First-principles data

rutile TiO₂, ruthenium dopant on a titanium site, net spin moment: 2 μB for charge +2, 3 μB for charge +1 / r²SCAN (remark: depends on the cell's size; the host itself traps this carrier about as well; this method missed its lab check) / charge-state transition level (+2/+1) referenced to the VBM: 0.14 eV / charge-state transition level (+2/+1) under the CBM: 2.07 eV
periclase (MgO), aluminum dopant on a magnesium site complexed with a nitrogen dopant on an oxygen site, ground-state structure at each charge state q / HSE (remark: not checked against measurements) / charge-state transition level (+1/0) referenced to the VBM: 1.76 eV / pressure coefficient of ε(+1/0) − E_V: -2 meV/GPa / pressure coefficient of E_C − ε(+1/0): 67 meV/GPa
amorphous indium gallium zinc oxide (In:Ga:Zn = 1:1:2 in atomic ratio) with interstitial oxygen, at a site where it rests at charge 0 as a peroxide ion, with O bonded to Zn at 1.97 Å, In at 2.17 Å, and O bonded to Zn at 2.06 Å, Zn at 2.06 Å, Zn at 2.41 Å / HSE (remark: a learned potential made the glass; not checked against measurements, and a related check on crystals missed; one site in one model) / charge-state transition level (0/-2) referenced to the VBM: 1.75 eV
added Ga atom in a-ZrO₂, lowest-energy site per supercell, averaged over supercells / r²SCAN (remark: not checked against measurements; a learned potential made the glass; a charge between them is left out, as it didn't stay on the guest) / charge-state transition level (+3/+1) referenced to the VBM: 3.07 eV
m-ZrO₂, aluminum dopant on a zirconium site complexed with a nitrogen dopant on an oxygen site, ground-state structure at each charge state q / DD-r²SCAN (remark: not checked against measurements) / charge-state transition level (+3/+2) referenced to the VBM: 2.06 eV / pressure coefficient of ε(+3/+2) − E_V: -10 meV/GPa / pressure coefficient of E_C − ε(+3/+2): 12 meV/GPa
luzonite AlGa₃As₄ (P4̄3m), lead dopant on an aluminum site, ordered alloy / DD-RSH-CAM (remark: spin-orbit coupling matters here, and is left out; a charge may not be stable; this method missed its lab check) / charge-state transition level (+1/0) referenced to the VBM: 1.52 eV / donor ionization energy (+1/0): 0.37 eV / acceptor ionization energy (0/-1): 1.75 eV / charge-state transition level (0/-1) under the CBM: 0.14 eV
HfZrO4 (Pc), N on O's site next to N on O's site, an ordered alloy, in its lowest form at each charge / r²SCAN (remark: the spin is unsure; its two charges lie on unlike sites or axes; not checked against measurements) / charge-state transition level (+3/+2) referenced to the VBM: 1.25 eV / pressure coefficient of ε(+3/+2) − E_V: -25 meV/GPa / pressure coefficient of E_C − ε(+3/+2): 38 meV/GPa
zinc-blende AlAs, missing arsenic atom, net spin moment: 0 μB for charge +1, 1 μB for charge 0 / DD-r²SCAN (remark: one charge is never the lowest (negative U)) / charge-state transition level (+1/0) referenced to the VBM: 1.48 eV / donor ionization energy (+1/0): 0.87 eV
Zn₇MgSe₈ (F4̄3m), palladium dopant on a zinc site, alloy with ordered site occupancy, 4b crystallographic site with 4 adjacent selenium atoms, 2.47 Å away on average / DD-RSH-CAM (remark: less sure for a partly filled d or f shell) / charge-state transition level (+1/0) referenced to the VBM: 0.54 eV / donor ionization energy (+1/0): 2.66 eV / acceptor ionization energy (0/-1): 1.58 eV / charge-state transition level (0/-1) under the CBM: 1.62 eV
extra Sn atom in phosphosilicate glass with one P to eight Si, lowest-energy site per supercell, averaged over supercells / r²SCAN (remark: not checked against measurements; the glass is a bond-switching model) / charge-state transition level (+2/0) referenced to the VBM: 2.57 eV
Zn₃MgSe₄ (P4̄3m), zirconium dopant on a zinc site, ordered alloy / G₀W₀@r²SCAN + r²SCAN relaxation energies (remark: less sure for a partly filled d or f shell; the host's gap may be too narrow; not converged with the cell's size; not checked against measurements) / charge-state transition level (+2/+1) referenced to the VBM: 1.79 eV
4H-SiC (P63mc), C on Si's site next to P on Si's site, in its lowest form at each charge / HSE (remark: not checked against measurements) / charge-state transition level (+1/-1) referenced to the VBM: 2.97 eV / pressure coefficient of ε(+1/-1) − E_V: 18 meV/GPa / pressure coefficient of E_C − ε(+1/-1): -15 meV/GPa
zinc-blende ZnTe, chromium at an interstitial site / HSE (remark: a lower state may be missing; the guest may have taken a host atom's site; spin-orbit coupling matters here, and is left out; less sure for a partly filled d or f shell; a charge may not be stable; this method missed its lab check) / acceptor ionization energy (0/-1): 2.27 eV / charge-state transition level (0/-1) under the CBM: 0.06 eV
tetragonal TiSrO₃, rhodium dopant on a titanium site, net spin moment: 3 μB for charge +2, 2 μB for charge +1 / DD-r²SCAN (remark: depends on the cell's size; the host itself traps this carrier about as well; may include a distortion of the host itself) / charge-state transition level (+2/+1) referenced to the VBM: 0.74 eV / charge-state transition level (+2/+1) under the CBM: 3.01 eV
sphalerite (ZnS), cobalt dopant on a zinc site, net spin moment: 3 μB for charge 0, 2 μB for charge -1 / DD-r²SCAN / acceptor ionization energy (0/-1): 3.29 eV / charge-state transition level (0/-1) under the CBM: 0.65 eV
zinc-blende InP (F-43m), P on In's site next to Si on In's site, in its lowest form at each charge / DD-r²SCAN (remark: the pair may not be bound) / charge-state transition level (+3/+2) referenced to the VBM: 0.26 eV / pressure coefficient of ε(+3/+2) − E_V: 5 meV/GPa / pressure coefficient of E_C − ε(+3/+2): 82 meV/GPa
cubic In₂O₃, silver dopant on an indium site, ground-state structure at each charge state q / HSE (remark: its two charges lie on unlike sites or axes; not checked against measurements) / charge-state transition level (+1/0) referenced to the VBM: 0.82 eV / pressure coefficient of ε(+1/0) − E_V: 20 meV/GPa / pressure coefficient of E_C − ε(+1/0): 17 meV/GPa
HfO2 (Pca21), N on O's site, on the O site with 3 Hf neighbours at a mean 2.10 Å, net spin 0 μB at charge +3 and 1 μB at charge +2 / HISS (remark: it has rearranged away from the named sites; this method missed its lab check) / charge-state transition level (+3/+2) referenced to the VBM: 2.07 eV / charge-state transition level (+3/+2) under the CBM: 4.90 eV
Ge₄SeS₃ (P1̄), molybdenum dopant on a germanium site, atomically ordered alloy, substitution at the 2i Wyckoff site, 3 neighbouring S atoms, average site–S distance 2.44 Å / DD-RSH-CAM (remark: less sure for a partly filled d or f shell) / charge-state transition level (+1/0) referenced to the VBM: 0.83 eV / donor ionization energy (+1/0): 0.74 eV
an extra Ni atom in densified amorphous SiO2, mean over cells' lowest sites / DD-PBE0 on r²SCAN geometries (remark: not checked against measurements; the glass is a bond-switching model) / charge-state transition level (+2/+1) referenced to the VBM: 4.75 eV
added Co atom in a-GeSe, lowest-energy site per supercell, averaged over supercells / r²SCAN+rVV10 on r²SCAN geometries (remark: not checked against measurements; a learned potential made the glass; charge or spin leaves the guest in some cells) / charge-state transition level (+2/+1) referenced to the VBM: 0.17 eV
α-Al2O3 (R-3c), Pb on Al's site, in its lowest form at each charge / HSE (remark: not checked against measurements) / acceptor ionization energy (0/-1): 4.32 eV / pressure coefficient of ε(0/-1) − E_V: 24 meV/GPa / pressure coefficient of E_C − ε(0/-1): 27 meV/GPa
zinc-blende GaAs (F-43m), vacancy of Ga next to interstitial H, in its lowest form at each charge / r²SCAN / charge-state transition level (-1/-2) referenced to the VBM: 0.32 eV / pressure coefficient of ε(-1/-2) − E_V: -3 meV/GPa / pressure coefficient of E_C − ε(-1/-2): 113 meV/GPa
cubic diamond (C), substitutional platinum atom, ground-state structure at each charge state q / r²SCAN (remark: the spin is unsure) / acceptor ionization energy (0/-1): 3.22 eV / pressure coefficient of ε(0/-1) − E_V: 5 meV/GPa / pressure coefficient of E_C − ε(0/-1): 0 meV/GPa
wurtzite AlN (P6₃mc), beryllium dopant on an aluminum site complexed with a missing nitrogen atom, ground-state structure at each charge state q / DD-r²SCAN (remark: not checked against measurements) / charge-state transition level (+2/+1) referenced to the VBM: 1.97 eV / pressure coefficient of ε(+2/+1) − E_V: -26 meV/GPa / pressure coefficient of E_C − ε(+2/+1): 70 meV/GPa
zinc-blende CdTe (F4̄3m), nickel dopant on a cadmium site, net spin moment: 2 μB for charge 0, 1 μB for charge -1 / r²SCAN (remark: this method missed its lab check) / acceptor ionization energy (0/-1): 0.99 eV / charge-state transition level (0/-1) under the CBM: 0.18 eV; vs expt.: CdTe (F-43m): defect level below the conduction band = 0.92 eV (for Ni, deep acceptor, Cd site)
galena (PbS), chromium at an interstitial site / r²SCAN+rVV10 with HSE06 band edges (remark: a lower state may be missing; spin-orbit coupling matters here, and is left out; less sure for a partly filled d or f shell; this method missed its lab check) / charge-state transition level (+2/+1) referenced to the VBM: 0.33 eV / charge-state transition level (+2/+1) under the CBM: 0.48 eV
orthorhombic YF₃ (Pnma), hydrogen dopant on a fluorine site, Wyckoff site 8d, coordinated by 3 Y and 8 F at an average distance of 2.55 Å / r²SCAN with HSE06 band edges (remark: an unsure finite-size correction; the carriers may be the host's own; a charge may not be stable; the host's gap may be too narrow) / charge-state transition level (-2/-3) referenced to the VBM: 9.61 eV / charge-state transition level (-2/-3) under the CBM: 0.65 eV / charge-state transition level (-3/-4) referenced to the VBM: 9.91 eV / charge-state transition level (-3/-4) under the CBM: 0.35 eV
diamond cubic Si (Fd-3m), Bi on Si's site next to interstitial Si, net spin 0 μB at charge +3 and 1 μB at charge +2 / DD-r²SCAN (remark: one charge is never the lowest (negative U); the pair isn't bound at some charges) / charge-state transition level (+3/+2) referenced to the VBM: 0.25 eV / charge-state transition level (+3/+2) under the CBM: 0.90 eV
Al₃InP₄ (P4̄3m), ruthenium dopant on an indium site, ordered alloy / r²SCAN with HSE06 band edges (remark: less sure for a partly filled d or f shell; the host's gap may be too narrow) / charge-state transition level (+1/0) referenced to the VBM: 1.21 eV / donor ionization energy (+1/0): 1.20 eV / acceptor ionization energy (0/-1): 1.81 eV / charge-state transition level (0/-1) under the CBM: 0.59 eV
an extra Mg atom in amorphous Zn2SiO4, mean over cells' lowest sites / DD-PBE0 on r²SCAN geometries (remark: not checked against measurements; a learned potential made the glass; charge or spin leaves the guest in some cells; a charge between them is left out, as it didn't stay on the guest) / charge-state transition level (+2/0) referenced to the VBM: 4.25 eV
HfSiO₄ (I4₁/amd), copper dopant on a hafnium site / r²SCAN with HSE06 band edges (remark: less sure for a partly filled d or f shell; an unsure finite-size correction; the host's gap may be too narrow; this method missed its lab check) / charge-state transition level (-2/-3) referenced to the VBM: 5.10 eV / charge-state transition level (-2/-3) under the CBM: 2.14 eV